Computed values

When a Zn atom (bonded to 4 O at 1.89 to 2.04 Å) in amorphous InGaZnO₄ with a low mass density of 4.75 g cm⁻³ (defect-free quenched configuration #4) is calculated with r2SCAN (remark: such values missed their lab check; a learned potential made the glass), the electric quadrupole interaction constant C_Q(⁶⁷Zn) is 23.1 MHz and the quadrupolar asymmetry parameter η_Q is 0.14.